DFT results

We ran DFT (PBEsol) on InGa2Al2P5 in I-4m2 and found that its V/N is 21 Å³ per atom.
When SrPd2Ge2 in I4/mmm is calculated with r2SCAN meta-GGA, the intrinsic resistivity at 300 K is 31 μΩ cm.
We ran r2SCAN meta-GGA on copper magnesium iodide (Cu$_2$MgI$_4$) in No. 121 and found that its formation enthalpy is -0.7 eV/atom.
When Hg$_3$Cd$_5$S$_5$Se$_3$ in No. 156 is calculated with DFT (PBEsol), the G$_{Hill}$ is 15.82 GPa, the E$_{VRH}$ is 43.42 GPa, the elastic stiffness c11 is 79.41 GPa, the elastic stiffness c12 is 49.76 GPa, the elastic stiffness c13 is 41.03 GPa and the elastic stiffness c33 is 89.08 GPa.
We ran PET-OMAD-S (machine-learned potential) on Al$_6$NP$_4$As in No. 156 and found that its G$_{Hill}$ is 35.16 GPa, its E$_{VRH}$ is 93.01 GPa, its elastic stiffness c11 is 129.9 GPa, its elastic stiffness c12 is 72.72 GPa, its elastic stiffness c13 is 51.21 GPa and its elastic stiffness c33 is 179.5 GPa.
When Ti$_5$Ir$_3$ intermetallic in No. 123 is calculated with HSE06 hybrid DFT, the N(E) within ~0.2 eV of E$_F$ is 0.281 states/eV per atom.
When Ti2CSn in R-3m is calculated with HSE06 hybrid DFT, the formation enthalpy is -0.8 eV/atom.
When NbNiPt intermetallic in No. 15 (+4.5% biaxial strain in the (001) plane) is calculated with r2SCAN meta-GGA, the length of lattice vector a is 4.929 angstrom, the length of lattice vector b is 8.553 angstrom, the lattice parameter c is 4.647 angstrom, the crystal density is 12.59 g/cm^3, the mean nearest-neighbour (NN) spacing is 2.702 angstrom and the shortest Pt–neighbor distance in the first coordination shell is 2.715 angstrom.